DFT results

a-SiO2 (4.1 OH/nm²), reaction O-H* + HfCpCl3 → O-Hf(C5H5)Cl2* + HCl (HfCpCl3 = trichloro(cyclopentadienyl)hafnium) at a full inhibitor layer of (dimethylamino)trimethylsilane (bound by SiMe3(NMe2) + H* → SiC3H9* + C2H7N; 2.8 per nm²), less one molecule per cell,, supercell area of 1.45 nm² / HSE06-D3(BJ)//r2SCAN+rVV10 (remark: not checked against measurements; one patch of a glass that a learned potential made; the slab has a lower form) / apparent barrier (transition state vs. separated reactants) -0.04 eV / Ea from the adsorbed state 0.83 eV / change in transition-state energy due to the inhibitor (inhibited − uninhibited, most favorable site on each) 0.46 eV / reaction energy before product desorption, relative to the separated reactants -0.27 eV / ΔE, separated reactants → separated products -0.04 eV
amorphous Si3N4 film surface with NH2 and NH site densities of 4.3 and 4.3 nm⁻², respectively, reaction N-H* + MoO2Cl2 → N-MoO2Cl* + HCl at a full inhibitor layer of 2,2,6,6-tetramethyl-3,5-heptanedione (enol) (bound by Hthd + NH2* → C11H19O2* + NH3; 1.7 per nm²), less one molecule per cell,, supercell area of 1.16 nm² / rev-vdW-DF2//r2SCAN+rVV10 (remark: not checked against measurements; its edge-sharing tetrahedra may be unusually reactive; one patch of a glass that a learned potential made; the reference layer relaxed to a lower form; the slab has a lower form) / apparent barrier (transition state vs. separated reactants) 0.09 eV / Ea from the adsorbed state 1.01 eV / reaction energy before product desorption, relative to the separated reactants -0.25 eV / ΔE, separated reactants → separated products 0.12 eV